Simulation summary

* Ta2FePtSn2 [I-42d], In on Sn's site, in the growth that favours it most: r²SCAN with HSE06 band edges defect formation energy at mid-gap 0.64 eV
* La2O4 [#12], (001) face, O-terminated, with La beneath: r²SCAN Δz of surface O (positive away from the slab center) -0.09 Å
* TbLiGe [#189], isolated In impurity: r²SCAN (remark: it replaces Ge; with a chemical potential of -2.46 eV for the replaced atom) E_sol relative to the pure solute element -1.31 eV
* BeHgS2 [#33], F at the S position, 4a site, fractional coordinates 0.11, 0.16, 0.6, growth limit where the defect forms most readily: r²SCAN with HSE06 band edges defect formation energy at mid-gap 1.29 eV
* CaLiP3O9 [#2], neutral Ca vacancy, Ca-rich chemical potentials: r²SCAN defect formation enthalpy ΔHf 12.90 eV
* CsSbPo2 [P21/c], self-trapped hole: r²SCAN+rVV10 (remark: no self-trapped carrier was found) trapping energy 0.00 eV
* alpha-quartz SiO2, (0001) face, O-terminated, with Si beneath: r²SCAN position of filled surface states above the valence band edge 1.78 eV, energy separation of unfilled surface states below the conduction-band bottom 0.23 eV, tensile surface stress τ averaged over in-plane directions 0.3 N/m
* Cs3AlP2 [P21/c], (100) surface, ending in Cs over Cs, from the bulk band edges: HSE06 (remark: The ionisation energy lies outside the usual range, so it may be wrong) ionization potential (IP) 2.28 eV